Simulation summary

According to DFT-PBEsol, a neutral vacant As site (site 2 of 2) in As2O8ScY [I-4m2] (36-atom supercell, elemental reference states) has a formation energy of 8.19 eV.

According to MACE-MPA-0+D3(BJ) (machine-learned potential), Ge substituting for Ga (site 4 of 4) in Ga2Al2AsSb3 [Pm] (1 in 8) has a substitution energy of 0.82 eV.

At the PBE0 level, a neutral La-on-Hf antisite in Hf2LaNaO6 [Imm2] (supercell of 30 atoms) shows a calculated widest gap near the Fermi level of 3.557 eV, a calculated gap between filled and empty levels of 2.626 eV, a net spin moment of the cell of 1 μB and a largest spin moment on one atom of 0.541 μB.

According to DFT-PBEsol, Pb-site Ga in lead tetraborate (PbB4O7) [Pmn21] (1 out of 4) has a calculated gap between filled and empty levels of 0.508 eV.

At the DFT-r2SCAN level, S substituting for P in In4N3P [Pm] (1 in 4) shows a lattice constant a of 6.036 Å, a lattice constant b of 3.675 Å, a lattice constant c of 6.442 Å, a mean distance from the doped site to its 4 nearest neighbours of 2.529 Å and a change in volume per atom of 0.383 %.

At the GAM level, As substituting for Ge (6-fold site) in HfGe2 [C2/c] (1 in 20) shows a density of states within about 0.4 eV of the Fermi level of 0.350 states/eV per atom.

At the DFT-PBEsol level, the (100) facet of B4Nb3 [Immm] (6.3 Å thick layer) shows a surface energy of 3.59 J/m².

At the DFT-PBEsol level, In-site Nb in L12 InPt3 (1 out of 8) shows a density of states within about 0.4 eV of the Fermi level of 0.601 states/eV per atom.